## Ni4GeAs [Pnma]
r2SCAN results
net magnetic moment: 0.00 μB/atom

## BaMg7Zn56O64 [Cm]
r2SCAN results
net magnetic moment: 0.00 μB/atom

## Ta3Ga2 [P4_132]
r2SCAN results
net magnetic moment: 0.00 μB/atom

## Al2SiS [I-42d]
HSE06 results
net magnetic moment: 0.00 μB/atom